| Formula | Symmetry | System | Method | Result |
|---|---|---|---|---|
| tetragonal Ba6Hf4O13 | P4/mmm | - | DFT-r2SCAN | formation energy -3.41 eV/atom |
| Ac2MgGeO6 | R-3 | - | DFT-HSE06 | formation energy -2.94 eV/atom |
| monoclinic Eu4WO7(001) surface | P2_1 | - | RPBE | RPBE adsorption energy of H 0.48 eV |
| trigonal Ti2SnO6 | P-31m | Va_O | the study of a defect in HSE06 (on r2SCAN's structures) | E_C − E_D (HSE06) 0.69 eV; distance of the deepest charge transition level from the closer band edge, calculated with HSE06 0.69 eV |
| hexagonal CsTh2Te3(0001) surface | P6_3/mmc | - | DFT-r2SCAN | specific surface energy 0.33 J/m2 |
| tetragonal CeOsSi | P4/nmm | - | DFT-r2SCAN | crystal density 9.71 g/cc; ΔE vs. competing phases 19 meV atom⁻¹; cohesive energy per atom 6.29 eV/atom; DOS at the Fermi level 0.94 per eV per atom |
| tetragonal TiSiSe | P4/nmm | - | r2SCAN+rVV10 | B_0 94 GPa |
| trigonal LiScTe2(11-20) surface | P3m1 | - | DFT-r2SCAN | specific surface energy 0.48 J/m2 |